With HSE06 hybrid DFT, we obtain for InCuAg2 (C2/m) a calculated band gap Eg of 0.00 eV.
With HSE06 hybrid DFT, we obtain for the (100) surface plane of NiRuMo2 (I4/mmm) (7.6 Å thick film) a calculated band gap Eg of 0.00 eV.